Computed values

Crystal; Symmetry; Case; Method; Remark; Result
sapphire (alumina); -; H(i)-F(O) complex, in its lowest form at each charge; DFT (r2SCAN); "the pair may not be bound; not checked against measurements"; "charge-state transition level (+2/0) referenced to the VBM 4.06 eV; pressure coefficient of ε(+2/0) − EV -5 meV/GPa; pressure coefficient of the (+2/0) transition level relative to the conduction band, as depth below the CBM 54 meV/GPa"
beta-gallium oxide; C2/m; Li(i)-C(O) complex, in its lowest form at each charge; DFT (r2SCAN); "its two charges lie on unlike sites or axes; not checked against measurements"; "charge-state transition level (+1/-1) referenced to the VBM 2.41 eV; pressure coefficient of ε(+1/-1) − EV 13 meV/GPa; pressure coefficient of the (+1/-1) transition level relative to the conduction band, as depth below the CBM 32 meV/GPa"